{"compound": "reaction of adsorbed WO2Cl2 with adsorbed Si to form adsorbed WO2Cl and adsorbed SiCl on the Si-terminated (112) surface of WSi2 in the tetragonal structure", "method": "rev-vdW-DF2", "remark": "the surface itself rearranges", "length of the breaking W-Cl bond in the transition state [Å]": 2.54, "d(Cl–Si) at the transition state for the incipient bond [Å]": 2.62, "magnitude of the imaginary vibrational wavenumber at the saddle point, slab kept rigid [1/cm]": 88, "net adsorbate charge at the transition state from Bader analysis [e]": -1.84, "ZPE(TS) − ZPE(reactant state) [eV]": -0.02}